Task: estimate the ωB97M-V/SMD//B3LYP-D4 with no outer waters result for the aqueous equilibrium [CrCl(H2O)5]²⁺ + Cl⁻ ⇌ [CrCl2(H2O)4]⁺ + H2O (remark: this method missed its lab check; the method's mean absolute error on like measurements is 8.1 log units).
Answer: lg K for complex formation at 25 °C 10.1 and standard free energy of reaction (ΔG°_r, 25 °C) -57.6 kJ/mol

Q: What does r2SCAN-D4//ωB97X-D3(BJ) give for the gas-phase ion-pair formation e⁻ + BH2(vinyl) → BH(vinyl)⁺ + H⁻ + e⁻ (remark: not checked against measurements)?
A: The thermochemical threshold at 0 K is 10.62 eV.

Task: estimate the rev-vdW-DF2 result for the band of the symmetric Si-F stretch of F bonded to Si (one mode per cell) on a-SiO₂ (4.1 F/nm²) (1.5 nm² surface cell) (remark: not checked against measurements; one small patch, and a learned potential made the glass).
Answer: per-cell infrared absorption intensity for light polarized normal to the surface 3.4 km/mol

Task: estimate the ωB97M-V/SMD//B3LYP-D4 with 12 explicit outer waters result for [In(H₂O)₆]³⁺(aq) + C₄H₁₃N₃(aq) ⇌ [In(C₄H₁₃N₃)(H₂O)₃]³⁺(aq) + 3 H₂O (ligand, in any protonation state: diethylenetriamine) (remark: this method missed its lab check; the method's mean absolute error on like measurements is 1.8 log units).
Answer: lg K for complex formation at 25 °C 15.3 and standard free energy of reaction (ΔG°_r, 25 °C) -87.4 kJ/mol